Computed values

At the HSE06 level, V2(HPO4)3(PO4) (space group #1) shows a calculated least direct gap of 2.34 eV.
According to HSE06, Cs2TlSb (space group #11) has a calculated least direct gap of 0.88 eV, a calculated band gap with spin-orbit coupling of 0.77 eV and a calculated least direct gap with spin-orbit coupling of 0.80 eV.
At the HSE06 level, CsV3O8 (space group P21/m) shows a calculated least direct gap of 3.57 eV and a calculated band gap with spin-orbit coupling of 3.45 eV.
According to r2SCAN+rVV10, KTlSiS3 (space group #12) has a calculated least direct gap of 2.89 eV and a calculated band gap with spin-orbit coupling of 2.44 eV.